First-principles data

1. NaCa<sub>3</sub>IrO<sub>6</sub> (R-3c): r2SCAN meta-GGA effective hole mass parallel to the ab plane 3.5 mₑ, m<sub>h</sub>* along c 8.8 mₑ